Computed values

* Fe2P-type Pt$_{2}$Ge: MACE-MPA-0 (machine-learned potential) formation energy -0.35 eV atom⁻¹
* tetragonal Cs$_{2}$CuAuI$_{6}$ [I4/mmm]: PET-OMAD-S (machine-learned potential) bulk modulus B 12 GPa